{"compound": "Pd2PtSi4Ti", "space_group": "Pm, No. 6", "system": "neutral Pd on the Ti site, vs. pure elements, 32 atoms/cell", "method": "LDA", "defect formation enthalpy ΔHf [eV]": 1.21}
{"compound": "Ag6AuPd", "space_group": "P4/mmm, No. 123", "system": "neutral Pd on the Au site, vs. pure elements, 32 atoms/cell", "method": "r²SCAN", "defect formation enthalpy ΔHf [eV]": -0.07}
{"compound": "HfO8Zr3", "space_group": "Pmm2, No. 25", "system": "neutral Zr vacancy (site 1 of 2), vs. pure elements, 24 atoms/cell", "method": "MACE-MPA-0+D3(BJ) (machine-learned potential)", "defect formation enthalpy ΔHf [eV]": 15.80}
{"compound": "Pb3S2Se", "space_group": "P-3m1, No. 164", "system": "neutral S vacancy, vs. pure elements, 24 atoms/cell", "method": "PBEsol", "defect formation enthalpy ΔHf [eV]": 2.07}